DFT results

PBEsol gives strontium-site barium (Ba_Sr) in BiSrLi (space group Pnma) (1 in every 8 substituted) a substitution energy of 0.04 eV.
PET-MAD-S 1.6 (machine-learned potential) predicts that the (010) LaSrO4 surface (space group Cm) (6.1 Å thick) has a surface energy of 0.86 J/m2.